First-principles data

AlInSb2 strained by −1% and capped with InAs, cation layer first / VASP (PBE) (remark: positive if it keeps its carrier in the second material) / ΔE_v: 0.233 eV / conduction band offset (CBO): -1.29 eV
GaAs strained by −1.2% and capped with Al3GaAs4, cation layer first / our DFT code (LDA) (remark: positive if it keeps its carrier in the second material) / ΔE_v: 0.389 eV / conduction band offset (CBO): 0.288 eV
GaAs strained by −0.5% and capped with AlGaAs2, cation layer first / HSE06 with PBE spin-orbit shift and PBE potential alignment (remark: positive if it keeps its carrier in the second material) / ΔE_v: 0.282 eV / conduction band offset (CBO): 0.185 eV
GaIn3As4 strained by +0.6% and capped with Ga2AsSb, cation layer first / VASP (PBE) (remark: positive if it keeps its carrier in the second material) / ΔE_v: -0.361 eV / conduction band offset (CBO): 0.217 eV
GaAs strained by +1% and capped with Si3Ge, cation layer first / VASP (PBE) (remark: positive if it keeps its carrier in the second material) / ΔE_v: -0.417 eV / conduction band offset (CBO): 0.129 eV
Al3InP3As on Si2Ge5Sn at −1.6% strain, cation first / HSE06 with PBE spin-orbit shift and PBE potential alignment (remark: positive if it keeps its carrier in the second material) / ΔE_v: 1.51 eV
GaAs strained by −0.25% and capped with Ga3InP4, cation layer first / HSE06 with PBE spin-orbit shift and PBE potential alignment (remark: positive if it keeps its carrier in the second material) / ΔE_v: 0.340 eV / conduction band offset (CBO): 0.234 eV
Al3GaSb4 strained by −1.7% and capped with In2PAs, cation layer first / VASP (PBE) (remark: positive if it keeps its carrier in the second material) / ΔE_v: 0.469 eV / conduction band offset (CBO): -0.707 eV